Q: What does r2SCAN give for an O atom (bonded to 1 In, 2 Ga and 1 Zn; 2.99 Å from the defect) at an O vacancy holding one H (charge -1; as H on metal; the missing O was bonded to 3 In; nearest metals In at 1.9 Å, In at 1.9 Å, In at 2.0 Å, Zn at 2.9 Å and Ga at 3.5 Å) in InGaZnO4 quenched into the amorphous state at 3 K ps⁻¹ (remark: such values missed their lab check; a learned potential made the glass; metals trap two of the electrons, and in HSE06 such forms are almost never as stable as charge +1; includes a lasting rearrangement of the glass)?
A: The ¹⁷O quadrupolar coupling constant C_Q is -2.21 MHz and the quadrupolar asymmetry is 0.41.